Calculated properties

HISS gives an O vacancy with added H near the interface of amorphous Al2O3 on β-Ga2O3(-201) (1.1 angstroms inside the Al2O3 (amorphous) from interface 1) (remark: one site in one model; a lower structure may be missing; the passivant doesn't stay bonded at the defect; a nearby site is lower; a lower state of another sort isn't counted; not checked against measurements) a binding energy (positive if bound) relative to a free H atom (Fermi level at the VBM of β-Ga2O3) of 6.16 eV and a binding energy (positive if bound) relative to a free H atom (Fermi level at mid-gap of β-Ga2O3) of 3.48 eV.
DFT (r2SCAN) gives Sn-doped Ir Σ5 (210)[001] symmetric tilt grain boundary (fcc) (one solute per 0.83 nm² of GB, occupying the most loosely packed Ir site) (remark: this method missed its lab check) an E_seg relative to a substitutional site in bulk Ir (negative if bound) of -1.01 eV.
transition-state theory on r2SCAN+rVV10 predicts that the reaction Si-C + HF → Si-F + H-C of one molecule with one Si-C bond in amorphous Si46N32C26H28 (SiCN:H, [H] = 21 at.%) (at one 2.03 Å Si–C bond selected for a low transition-state energy, attacked Si coordinated by 2 N and 2 C, leaving C by 4 Si at 112°, 121° and 131° to that bond) (remark: not checked against measurements; the glass is a bond-switching model; this glass's gap and easiest reactions may be those of defects; no tunnelling or back reaction) has a decadic logarithm of the rate coefficient in s⁻¹ for a molecule in the site neighbouring the bond at 400 °C of 11.1, a log10 per-bond rate (s⁻¹, equilibrated with 1 bar of gas, 400 °C) of 4.8, a decadic logarithm of the rate coefficient in s⁻¹ for a molecule in the site neighbouring the bond at 900 °C of 11.7 and a log10 per-bond rate (s⁻¹, equilibrated with 1 bar of gas, 900 °C) of 5.3.
RPBE//rev-vdW-DF2 gives the SiH adsorbate on W(110) (remark: the same calculation in rev-vdW-DF2 missed its lab check) a formation energy w.r.t. SiH4(g) + H2(g) of -1.40 eV.
DFT (PBEsol) gives Al,Ta-codoped polar orthorhombic ZrO2 (Pca2₁) with 6.25% Al and 6.25% Ta on the cation sites ((001) film, biaxial strain ε = 0%, one quasi-random cation arrangement in a Zr28Al2Ta2O64 cell) (remark: not checked against measurements) a mean static dielectric constant at fixed strain of 26.9, an ε_zz^S (static, z along the film normal) of 29.7, a ⟨ε_∞⟩ of 5.46, a clamped static relative permittivity along a (long axis) of 21.8, an ε_b at fixed strain (static) of 29.3 and a κ along the polar axis c (static, fixed strain) of 29.7.
harmonic transition-state theory on optB88-vdW//rev-vdW-DF2 gives Ru(CO)4(a) → Ru(CO)3(a) + CO(a) on hydrogen-precovered ruthenium (0001) at 3.9 H nm⁻² (surface cell area 1.02 nm²) (remark: the same calculation in rev-vdW-DF2 missed its lab check on clean surfaces' barriers; a ligand is bound by another atom than usual; an adsorbed state may be short-lived; the search may have missed a lower arrangement of the layer; an earlier saddle may be higher; may be too fast, as any rise to the separated fragments isn't counted) a log10 of the forward rate coefficient in s⁻¹ at 200 °C of 11.8, a log10 of the forward rate coefficient in s⁻¹ at 300 °C of 12.1 and a log10 of the forward rate coefficient in s⁻¹ at 400 °C of 12.4.
r2SCAN+rVV10 on rev-vdW-DF2 geometries predicts that an ordered monolayer of the alkyne C20H38 (R-C≡CH → RCC* + ½ H2, R = octadecyl) on adsorbate-free Au(111) surface (areal density 4.58 nm⁻², 1-molecule supercell) (remark: not checked against measurements; without the herringbone reconstruction) has a SAM formation energy per molecule vs the unfunctionalized surface and gas-phase precursor (negative if exothermic) of -1.38 eV and a bare-surface work function Φ_0 of 5.25 eV.
BEEF-vdW on rev-vdW-DF2 geometries predicts that an ordered monolayer of the thiol C12H10S (R-SH → RS* + H*, R = biphenyl-4-yl, H* on a surface anion) on pristine (-111) facet of monoclinic-phase ZrO2 (areal density 4.51 nm⁻², 2-molecule supercell) (remark: not checked against measurements; protons moved, so the layer isn't quite the equation's product) has a SAM formation energy per molecule vs the unfunctionalized surface and gas-phase precursor (negative if exothermic) of -1.02 eV.